Simulation summary

Calculations on Pt substituting for Cu (8-fold site) in CoCu3Al2 in R-3m (16.7% Pt) with GGA-PBEsol (remark: doubtful) yield a net spin magnetization integrated over the cell of 1.215 μB.